SrEuBr2F2 (P4mm)
functional: r2SCAN+rVV10
opposite-spin valence band edge below the VBM: 4.17 eV
opposite-spin CBM relative to the overall CBM: 0.18 eV

NaBaCrF6 (P312)
functional: r2SCAN+U
opposite-spin valence band edge below the VBM: 2.31 eV
opposite-spin CBM relative to the overall CBM: 0.89 eV

FrEuMo2O8 (P-3m1)
functional: r2SCAN+U
opposite-spin valence band edge below the VBM: 0.50 eV
opposite-spin CBM relative to the overall CBM: 3.44 eV

Fr2KGdI6 (Fm-3m)
functional: r2SCAN+rVV10
opposite-spin valence band edge below the VBM: 0.01 eV
opposite-spin CBM relative to the overall CBM: 0.71 eV

Rb2NaNpCl6 (P21/c)
functional: r2SCAN+U
opposite-spin valence band edge below the VBM: 2.41 eV
opposite-spin CBM relative to the overall CBM: 0.78 eV

Co2Fe3Ti(PO4)6 (R3)
functional: r2SCAN+U
opposite-spin valence band edge below the VBM: 0.08 eV
opposite-spin CBM relative to the overall CBM: 2.57 eV

C24H32N2NiO10 (P-1)
functional: r2SCAN+rVV10
opposite-spin valence band edge below the VBM: 0.17 eV
opposite-spin CBM relative to the overall CBM: 0.02 eV

Li3SnV4O12 (P1)
functional: r2SCAN+U
opposite-spin valence band edge below the VBM: 1.71 eV
opposite-spin CBM relative to the overall CBM: 0.33 eV

EuBi2S4 (Pnma)
functional: r²SCAN
opposite-spin valence band edge below the VBM: 1.58 eV
opposite-spin CBM relative to the overall CBM: 0.00 eV

Cs2NaCeF6 (Fm-3m)
functional: r2SCAN+U
opposite-spin valence band edge below the VBM: 4.66 eV
opposite-spin CBM relative to the overall CBM: 0.70 eV

BaInNpBr6 (P-31c)
functional: r2SCAN+U
opposite-spin valence band edge below the VBM: 0.33 eV
opposite-spin CBM relative to the overall CBM: 0.74 eV

Pb3Cu3(PO4)4 (C2/c)
functional: r2SCAN+U
opposite-spin valence band edge below the VBM: 0.08 eV
opposite-spin CBM relative to the overall CBM: 0.01 eV

Cs3La3US8 (R-3m)
functional: r2SCAN+rVV10
opposite-spin valence band edge below the VBM: 1.63 eV
opposite-spin CBM relative to the overall CBM: 0.65 eV

Ni2Fe3Nb(PO4)6 (R3)
functional: r2SCAN+U
opposite-spin valence band edge below the VBM: 0.01 eV
opposite-spin CBM relative to the overall CBM: 0.20 eV

Rb4N2Br3 (C2/c)
functional: r2SCAN+rVV10
opposite-spin valence band edge below the VBM: 3.67 eV
opposite-spin CBM relative to the overall CBM: 0.07 eV

Cs3AcF7 (Cm)
functional: r²SCAN
opposite-spin valence band edge below the VBM: 0.02 eV
opposite-spin CBM relative to the overall CBM: 5.62 eV

K2CuFe(CN)6 (C2/m)
functional: r²SCAN
opposite-spin valence band edge below the VBM: 0.00 eV
opposite-spin CBM relative to the overall CBM: 3.36 eV

InPuSn2Br8 (P-1)
functional: r2SCAN+U
opposite-spin valence band edge below the VBM: 0.09 eV
opposite-spin CBM relative to the overall CBM: 1.27 eV

K3OsO4(OH)2 (P21/m)
functional: r²SCAN
opposite-spin valence band edge below the VBM: 1.38 eV
opposite-spin CBM relative to the overall CBM: 0.16 eV

TlMgTiCl6 (Cc)
functional: r2SCAN+U+rVV10
opposite-spin valence band edge below the VBM: 0.96 eV
opposite-spin CBM relative to the overall CBM: 0.62 eV

Sr2Eu(PO4)2 (R-3m)
functional: r²SCAN
opposite-spin valence band edge below the VBM: 5.01 eV
opposite-spin CBM relative to the overall CBM: 0.29 eV

La7VO7Se5 (Cmcm)
functional: r²SCAN
opposite-spin valence band edge below the VBM: 0.41 eV
opposite-spin CBM relative to the overall CBM: 0.81 eV

Ra2AmSbO6 (R-3m)
functional: r²SCAN
opposite-spin valence band edge below the VBM: 2.35 eV
opposite-spin CBM relative to the overall CBM: 1.72 eV

CrUMoO6 (P-31c)
functional: r2SCAN+U
opposite-spin valence band edge below the VBM: 1.32 eV
opposite-spin CBM relative to the overall CBM: 0.15 eV

C18H12F4MnN2O6 (P-1)
functional: r2SCAN+rVV10
opposite-spin valence band edge below the VBM: 1.80 eV
opposite-spin CBM relative to the overall CBM: 0.02 eV

ZnNi7Fe16O32 (P1)
functional: r2SCAN+U
opposite-spin valence band edge below the VBM: 0.59 eV
opposite-spin CBM relative to the overall CBM: 0.64 eV

PbMnPuO5 (P-1)
functional: r2SCAN+U
opposite-spin valence band edge below the VBM: 1.17 eV
opposite-spin CBM relative to the overall CBM: 1.13 eV

K2EuNb6F18 (R-3)
functional: r²SCAN
opposite-spin valence band edge below the VBM: 1.50 eV
opposite-spin CBM relative to the overall CBM: 0.06 eV

La6MnSn2S14 (P3)
functional: r²SCAN
opposite-spin valence band edge below the VBM: 0.54 eV
opposite-spin CBM relative to the overall CBM: 0.08 eV

Ca3Ni2V3O12 (I-42d)
functional: r2SCAN+U
opposite-spin valence band edge below the VBM: 2.04 eV
opposite-spin CBM relative to the overall CBM: 0.11 eV

Ba2InF8 (P-1)
functional: r²SCAN
opposite-spin valence band edge below the VBM: 0.01 eV
opposite-spin CBM relative to the overall CBM: 4.64 eV

Y7FeBr12 (P-1)
functional: r2SCAN+rVV10
opposite-spin valence band edge below the VBM: 0.16 eV
opposite-spin CBM relative to the overall CBM: 0.03 eV